formula  symmetry  theory  remark  net moment [μB/atom]
tetragonal Pd4Cr  I4/m  r2SCAN+SOC  not the ground state  0.70